Simulation summary

ordered Ba₂GeSe₂Te₀.₅S₁.₅ (space group Pm) was studied in RPBE (remark: doubtful: it includes the strain energy of another functional's geometry), where its ΔE_mix vs. P21/m Ba₂GeSe₂Te₂ and P21/m Ba₂GeSe₂S₂ equals 3.256 meV per atom.